{"formula": "Zr5In3S", "sg": "P63/mcm", "xc": "r2SCAN meta-GGA", "ε2^inter(0.5 eV)": 54, "ε2^inter(0.75 eV)": 31, "ε2^inter(1 eV)": 24, "ε2^inter(1.25 eV)": 26, "ε2^inter(1.5 eV)": 27, "ε2^inter(2 eV)": 18}
{"formula": "Mg3Zr4", "sg": "P63/m", "xc": "r2SCAN meta-GGA", "Zr 4d partial density of states at the Fermi level per eV per Zr atom": 1.04}
{"formula": "Ca2(O2)Cl3", "sg": "C2/m", "xc": "r2SCAN meta-GGA", "electron density-of-states effective mass [m_0]": 14, "Nc at 300 K [per cm³]": 1.3e+21, "gap to the next-higher conduction band in the same spin channel [eV]": 2.68, "hole effective mass [m_0]": 17, "hole DOS mass mdh [m_0]": 15, "effective density of states in the valence band at 300 K [per cm³]": 1.4e+21}
{"formula": "NbSbF10", "sg": "P-1", "xc": "r²SCAN+rVV10", "energy offset between the first and second valence bands [eV]": 0.00}